Calculated properties

DFT-LDA predicts that a neutral Ge vacancy (site 6 of 10) in Ge10Si5C (Pm) (64-atom cell) has an electronic density of states near the Fermi level (within about 0.4 eV) of 0.141 states/eV per atom.
SG4 predicts that trigonal GaLaPd (#157) has an electronic density of states near the Fermi level (within about 0.4 eV) of 0.627 states/eV per atom.